{"formula": "alpha-Al2O3", "sg": "R-3c", "case": "defect pair of a Zn-for-Al substitution and a Si-for-Al substitution, charge -1, spin 1/2, about C1 symmetry, nucleus: O with 1 Si at 1.74 Å and 3 Al at 1.88 to 2.09 Å, 1.74 Å from the atom with the most spin", "xc": "PBEsol on HSE06 geometries", "remark": "this charge is never the stable one; the sign means little, as η is near 1", "¹⁷O CQ [MHz]": -2.76}
{"formula": "antiferrodistortive SrTiO3", "case": "Co-for-Ti substitution, charge +1, spin 1, about C1 symmetry, nucleus: O with 1 Ti at 1.88 Å, 1 Co at 1.99 Å and 3 Sr at 2.68 to 2.77 Å, 1.99 Å from the atom with the most spin", "xc": "r2SCAN on HSE06 geometries", "remark": "a lower, rearranged state exists; some of the distortion may be the host's own", "¹⁷O CQ [MHz]": -4.66, "spin density integrated over the atom's Voronoi cell [electrons]": -0.019}
{"formula": "monoclinic ZrO2", "case": "defect pair of a Hf-for-Zr substitution and an Al-for-Zr substitution, charge 0, spin 1/2, about C1 symmetry, nucleus: O with 3 Zr at 2.05 to 2.20 Å, 2.76 Å from the atom with the most spin", "xc": "DD-PBE0 on HSE06 geometries", "remark": "a lower, rearranged state exists; the sign means little, as η is near 1", "¹⁷O CQ [MHz]": 1.05}
{"formula": "rutile TiO2", "sg": "P42/mnm", "case": "vanadium (V, which isn't a vacancy) on Ti's site, charge 0, spin 1/2, about C2v symmetry, nucleus: O with 1 V at 1.73 Å and 2 Ti at 2.11 to 2.12 Å, 1.73 Å from the atom with the most spin", "xc": "r2SCAN on HSE06 geometries", "remark": "its structure isn't quite that of the measured centre", "¹⁷O CQ [MHz]": 0.96, "spin density integrated over the atom's Voronoi cell [electrons]": -0.059}